a single Pt adatom on Ge(100)-(2×1), with one H on each dimer atom; r²SCAN+rVV10 (remark: a lower site may have been missed); distance to the nearest Ge atom (at the easiest hop's saddle): 2.50 Å; height above the clean surface's outermost atom (at the easiest hop's saddle): -1.17 Å; Bader charge (at the easiest hop's saddle): -0.74 e; magnitude of its Hirshfeld spin moment (at the easiest hop's saddle): 0.00 μB